Calculated properties

With r²SCAN, we obtain for diyttrium carbide [R3̄m] (+1.5% biaxial strain in the (0001) plane) (remark: doubtful) an isotropically averaged Drude plasma energy of 2.049 eV and an ab-plane unscreened plasma frequency of 2.358 eV.
With PBEsol, we obtain for C15 LaMg2 [Fd-3m] an isotropically averaged Drude plasma energy of 3.520 eV, a direction-averaged ρλ of 15.38 10⁻¹⁶ Ω m², a Poisson's ratio from the Hill-averaged bulk and shear moduli of 0.289, a v_L (polycrystal) of 4.049 km s⁻¹, a polycrystalline shear wave velocity of 2.207 km s⁻¹ and a Debye characteristic temperature from elastic data of 243.5 K.